PBEsol+SOC predicts that nickel selenate (space group Cmcm) has a largest single-site spin moment (m_max) of 1.585 μ_B and a maximum absolute site-resolved orbital moment m_orb of 0.166 μ_B.
optB86b-vdW predicts that the neutral iridium vacancy (VIr) (site 2 of 2) in Ir2Mg3Si2Zn (space group P3m1) (simulation box of 32 atoms) (remark: doubtful) has a mean density of states in a window of roughly ±0.4 eV centred on EF of 0.192 states/eV per atom.